r2SCAN+rVV10 and r2SCAN predicts that Sr$_3$BiN (Pm-3m) has a strongest infrared line of 242 cm-1, a strongest infrared line's intensity of 4400 km/mol, a total infrared intensity of 4849 km/mol and a highest polar longitudinal frequency of 345 cm-1.
r2SCAN+rVV10 and r2SCAN predicts that Sr2AlGeP (P21/m) has a strongest infrared line of 287 cm-1, a strongest infrared line's intensity of 862 km/mol, a total infrared intensity of 2540 km/mol and a highest polar longitudinal frequency of 482 cm-1.
r2SCAN+U and HSE06 gives Mg$_2$SnVO$_6$ (P1) a strongest infrared line of 589 cm-1, a strongest infrared line's intensity of 991 km/mol, a total infrared intensity of 10016 km/mol and a highest polar longitudinal frequency of 818 cm-1.
r2SCAN+rVV10 and r2SCAN predicts that CsAu$_3$Se$_2$ (P-3m1) has a strongest infrared line of 209 cm-1, a strongest infrared line's intensity of 90.0 km/mol, a total infrared intensity of 166 km/mol and a highest polar longitudinal frequency of 245 cm-1.
r2SCAN+U and HSE06 gives Co2(AsO4)Cl (P21/m) a strongest infrared line of 784 cm-1, a strongest infrared line's intensity of 758 km/mol, a total infrared intensity of 4125 km/mol and a highest polar longitudinal frequency of 986 cm-1.
r2SCAN+rVV10 and PBEsol+U gives BaMgMnTe$_3$ (Cmcm) a strongest infrared line of 135 cm-1, a strongest infrared line's intensity of 414 km/mol, a total infrared intensity of 1405 km/mol and a highest polar longitudinal frequency of 241 cm-1.
r2SCAN+U+rVV10 and HSE06 predicts that Cs$_3$Cr$_2$Cl$_9$ (P6$_3$/mmc) has a strongest infrared line of 354 cm-1, a strongest infrared line's intensity of 651 km/mol, a total infrared intensity of 1467 km/mol and a highest polar longitudinal frequency of 374 cm-1.
r2SCAN+U and HSE06 predicts that KZrVF7 (Pnna) has a strongest infrared line of 482 cm-1, a strongest infrared line's intensity of 682 km/mol, a total infrared intensity of 2875 km/mol and a highest polar longitudinal frequency of 608 cm-1.
DFT (r2SCAN) predicts that CuInZrSeS$_2$ (Cmcm) has a strongest infrared line of 143 cm-1, a strongest infrared line's intensity of 1479 km/mol, a total infrared intensity of 3716 km/mol and a highest polar longitudinal frequency of 317 cm-1.
DFT (r2SCAN) gives MgAu$_2$(SO$_4$)$_4$ (Fdd2) a strongest infrared line of 870 cm-1, a strongest infrared line's intensity of 3574 km/mol, a total infrared intensity of 15134 km/mol and a highest polar longitudinal frequency of 1355 cm-1.
DFT (r2SCAN) gives LaC$_6$N$_9$ (Cmcm) a strongest infrared line of 2235 cm-1, a strongest infrared line's intensity of 8105 km/mol, a total infrared intensity of 12754 km/mol and a highest polar longitudinal frequency of 2340 cm-1.
PBEsol+U predicts that rhombohedral BiFeO3 (R3c) has a strongest infrared line of 258 cm-1, a strongest infrared line's intensity of 2067 km/mol, a total infrared intensity of 6228 km/mol and a highest polar longitudinal frequency of 575 cm-1.